| formula | symmetry | system | theory | remark | result |
|---|---|---|---|---|---|
| HgVBr₄ | No. 12 | - | r2SCAN+rVV10 | not the ground state | highest spin moment of any atom 2.631 μB |
| FeIr3 | P4/mmm | +3.6% biaxial strain in the (110) plane | DFT (PBEsol) | - | lattice strain Δd/d0 of the (110) planes -1.664 % |
| Sn₂Au₂LaBa | No. 164 | - | MACE-MPA-0 (machine-learned potential) | - | elastic tensor component C44 22.81 GPa; polycrystalline Poisson's ratio ν (Hill average) 0.277; longitudinal sound speed in the polycrystalline material 2.829 km s⁻¹; polycrystalline shear wave velocity 1.570 km s⁻¹; Debye temperature from elastic constants 169.4 K |
| In₄Ga₂N₃As₃ | No. 25 | - | DFT (PBEsol) | - | V/N 19 Å^3/atom |